First-principles data

According to r2SCAN+U, TlUF5 in P21/c has a saturation magnetisation μ_0M_s of 0.20 T. At the r2SCAN+U level, CaCu3Ga2Ru2O12 in Pn-3 shows a saturation magnetisation μ_0M_s of 0.17 T. According to r2SCAN+rVV10, C18H12N2NiS2 in P21/c has a saturation magnetisation μ_0M_s of 0.069 T. According to r2SCAN+rVV10, La4AlSbN in Cmcm has a saturation magnetisation μ_0M_s of 0.035 T and a spin polarization at the Fermi level of 11 %. According to r2SCAN+rVV10, ZrTi2Te4 in C2/m has a saturation magnetisation μ_0M_s of 0.11 T and a spin polarization at the Fermi level of 16 %. According to DFT-r2SCAN, La5CoAg2 in Pbam has a saturation magnetisation μ_0M_s of 0.013 T and a spin polarization at the Fermi level of 2 %. At the r2SCAN+U+rVV10 level, Cr3SeI4Cl3 in P3m1 shows a saturation magnetisation μ_0M_s of 0.33 T. According to DFT-r2SCAN, Sc6ZnSb2 in P-62m has a saturation magnetisation μ_0M_s of 0.35 T and a spin polarization at the Fermi level of 47 %. At the DFT-r2SCAN level, Co3Zn2 in R-3m shows a saturation magnetisation μ_0M_s of 0.32 T and a spin polarization at the Fermi level of 25 %. At the r2SCAN+rVV10 level, VSBr in P21/m shows a saturation magnetisation μ_0M_s of 0.36 T. According to r2SCAN+U, CrTiO4 in C2/m has a saturation magnetisation μ_0M_s of 0.34 T. At the r2SCAN+U+rVV10 level, Cu2AsCl6 in C2/c shows a saturation magnetisation μ_0M_s of 0.055 T and a spin polarization at the Fermi level of -100 %. According to r2SCAN+U, SrCoF6 in R-3 has a saturation magnetisation μ_0M_s of 0.11 T. According to DFT-r2SCAN, Zr6GaC4 in Cmcm has a saturation magnetisation μ_0M_s of 0.021 T and a spin polarization at the Fermi level of 0.0 %. At the DFT-r2SCAN level, WPt12In3 in P4/mmm shows a saturation magnetisation μ_0M_s of 0.007 T and a spin polarization at the Fermi level of 9 %. According to DFT-r2SCAN, NbMnP in P-62m has a saturation magnetisation μ_0M_s of 0.23 T and a spin polarization at the Fermi level of 18 %. At the DFT-r2SCAN level, LaMg2InGe in I4mm shows a saturation magnetisation μ_0M_s of 0.038 T and a spin polarization at the Fermi level of 0.0 %. According to r2SCAN+U+rVV10, Na2PbVCl6 in R3 has a saturation magnetisation μ_0M_s of 0.14 T. According to DFT-r2SCAN, ScCo2 in Fd-3m has a saturation magnetisation μ_0M_s of 0.60 T and a spin polarization at the Fermi level of -61 %. At the DFT-r2SCAN level, Mn2CoPd9 in P4/mmm shows a saturation magnetisation μ_0M_s of 0.88 T and a spin polarization at the Fermi level of -49 %. According to DFT-r2SCAN, Ti4FeIr5 in P4/mmm has a saturation magnetisation μ_0M_s of 0.28 T and a spin polarization at the Fermi level of -15 %. At the DFT-r2SCAN level, Ti5MnPt6 in Immm shows a saturation magnetisation μ_0M_s of 0.035 T and a spin polarization at the Fermi level of -50 %. At the DFT-r2SCAN level, orthorhombic KGdF4 shows a saturation magnetisation μ_0M_s of 0.95 T. According to DFT-r2SCAN, Ti4VFe5 in P4/mmm has a saturation magnetisation μ_0M_s of 0.24 T and a spin polarization at the Fermi level of 3 %.